When Ga on In's site next to N on O's site in bixbyite In2O3 (Ia-3) (charge +2, spin 1/2, on the In site with 6 O at a mean 2.19 Å, about C1 symmetry, nucleus: Ga with 4 O at 1.91 to 2.05 Å and 1 N at 1.92 Å, part of the defect, 1.92 Å from the atom with the most spin) is calculated with PBEsol on HSE06 geometries, the nuclear quadrupole coupling constant (NQCC) of gallium-69 is 16.1 MHz and the N↑ − N↓ in the atom's Voronoi cell is 0.002 electrons.

We ran PBEsol on HSE06 geometries on Os on Ga's site in wurtzite GaN (P63mc) (charge +2, spin 1/2, about Cs symmetry, nucleus: Ga with 4 N at 1.92 to 2.03 Å, 3.29 Å from the atom with the most spin, mean of 2 alike) and found that its nuclear quadrupole coupling constant (NQCC) of gallium-69 is 26.0 MHz and its N↑ − N↓ in the atom's Voronoi cell is 0.009 electrons.

When the Fe_Ga–Li_Ga complex in monoclinic Ga2O3 (charge +1, spin 3, on the Ga site with 4 O at a mean 1.84 Å and the Ga site with 6 O at a mean 2.00 Å, about C1 symmetry, nucleus: Ga with 4 O at 1.82 to 1.90 Å, 5.42 Å from the atom with the most spin) is calculated with r²SCAN on HSE06 geometries (remark: the sign means little, as η is near 1), the nuclear quadrupole coupling constant (NQCC) of gallium-69 is 21.5 MHz.

When the Ga_Al–V_O complex in corundum (Al2O3) (charge -1, spin 1/2, about C1 symmetry, nucleus: Ga with 3 O at 1.99 to 2.21 Å, part of the defect and with the most spin) is calculated with PBEsol on HSE06 geometries, the nuclear quadrupole coupling constant (NQCC) of gallium-69 is 55.5 MHz and the N↑ − N↓ in the atom's Voronoi cell is 0.285 electrons.

When Ga on Mg's site next to Ga on Mg's site in MgO (Fm-3m) (charge -1, spin 1/2, about C2h symmetry, nucleus: Ga with 5 O at 2.13 to 2.44 Å, part of the defect and with the most spin, mean of 2 alike) is calculated with DD-PBE0 on HSE06 geometries (remark: this charge is never the stable one), the nuclear quadrupole coupling constant (NQCC) of gallium-69 is 8.47 MHz and the N↑ − N↓ in the atom's Voronoi cell is 0.261 electrons.

When the Ga_Ge defect in rutile GeO2 (P42/mnm) (charge 0, spin 1/2, about Cs symmetry, nucleus: Ga with 6 O at 1.88 to 2.06 Å, part of the defect, 2.06 Å from the atom with the most spin) is calculated with DD-PBE0 on HSE06 geometries, the nuclear quadrupole coupling constant (NQCC) of gallium-69 is -13.1 MHz and the N↑ − N↓ in the atom's Voronoi cell is -0.006 electrons.

When N on O's site next to a vacancy of In in InGaZnO4 (P2/m) (Ga and Zn ordered in rows, charge -1, spin 1/2, on the In site with 6 O at a mean 2.19 Å and the O site with 1 Ga and 3 In at a mean 2.15 Å, about C1 symmetry, nucleus: Ga with 4 O at 1.83 to 2.09 Å and 1 N at 2.00 Å, 2.0 Å from the atom with the most spin) is calculated with r²SCAN on HSE06 geometries (remark: this charge is never the stable one), the nuclear quadrupole coupling constant (NQCC) of gallium-69 is -21.3 MHz and the N↑ − N↓ in the atom's Voronoi cell is -0.002 electrons.

When the Ga_Sn–Ta_Sn complex in rutile SnO2 (P42/mnm) (charge +1, spin 1/2, about Cs symmetry, nucleus: Ga with 5 O at 1.94 to 2.16 Å, part of the defect, 2.16 Å from the atom with the most spin) is calculated with r²SCAN on HSE06 geometries, the nuclear quadrupole coupling constant (NQCC) of gallium-69 is 21.9 MHz and the N↑ − N↓ in the atom's Voronoi cell is -0.008 electrons.